DFT results

According to r²SCAN, MgAg<sub>7</sub>Zn<sub>2</sub>Sb<sub>2</sub> in Cmmm, No. 65 has a formation energy of 0.02 eV atom⁻¹.

At the r2SCAN+rVV10 level, La8AuAs3Te4 in R-3m shows a formation energy of -1.74 eV atom⁻¹.

At the r²SCAN level, Ba<sub>3</sub>Np<sub>2</sub>O<sub>7</sub> in I4/mmm, No. 139 shows a formation energy of -3.30 eV atom⁻¹.

At the r²SCAN level, LiCu2VSe4 in P-42m shows a formation energy of -0.76 eV atom⁻¹.

At the r²SCAN level, ScTi2In in Cmcm shows a formation energy of -0.24 eV atom⁻¹.

At the r²SCAN level, BaCu<sub>4</sub>Si<sub>2</sub> in I4/mcm, No. 140 shows a formation energy of -0.18 eV atom⁻¹.

At the r²SCAN level, NpTaO<sub>6</sub> in C2/m, No. 12 shows a formation energy of -2.72 eV atom⁻¹.

According to r²SCAN, Sc<sub>6</sub>NiSb<sub>2</sub> in P-62m, No. 189 has a formation energy of -0.70 eV atom⁻¹.